At the PBEsol + a Boltzmann size-effect model level, LuPdIn (P-62m) (averaged over orientations, single crystal with fully diffuse surfaces) (remark: not checked against measurements; its bulk resistivity comes from a calculation that missed its lab check) shows a thin-film resistivity at 295 K (5 nm thick) of 67.7 μΩ cm, a thin-film resistivity at 295 K (10 nm thick) of 56.9 μΩ cm, a thin-film resistivity at 295 K (20 nm thick) of 51.5 μΩ cm and a thin-film resistivity at 295 K (50 nm thick) of 48.5 μΩ cm.
According to r2SCAN + a Boltzmann size-effect model, aluminum diboride (AlB₂) (P6/mmm, #191) ((11-20) top surface, current along [0001], single crystal with fully diffuse surfaces) (remark: not checked against measurements; its bulk resistivity comes from a calculation that missed its lab check) has a thin-film resistivity at 295 K (5 nm thick) of 8.47 μΩ cm, a thin-film resistivity at 295 K (10 nm thick) of 6.46 μΩ cm and a thin-film resistivity at 295 K (20 nm thick) of 5.12 μΩ cm.
According to r2SCAN + a Boltzmann size-effect model, NiSi (Pmmn) ((011) top surface, current along [100], single crystal with fully diffuse surfaces, with the a axis shorter than b) (remark: not checked against measurements; its bulk resistivity comes from a calculation that missed its lab check) has a thin-film resistivity at 295 K (5 nm thick) of 24.6 μΩ cm, a thin-film resistivity at 295 K (10 nm thick) of 18.2 μΩ cm and a thin-film resistivity at 295 K (20 nm thick) of 14.7 μΩ cm.
According to r2SCAN + a Boltzmann size-effect model, D011 Al₃Ni ((111) top surface, current in that plane and perpendicular to [10-1], single crystal with fully diffuse surfaces) (remark: not checked against measurements; its bulk resistivity comes from a calculation that missed its lab check) has a thin-film resistivity at 295 K (5 nm thick) of 25.0 μΩ cm, a thin-film resistivity at 295 K (10 nm thick) of 19.1 μΩ cm and a thin-film resistivity at 295 K (20 nm thick) of 15.9 μΩ cm.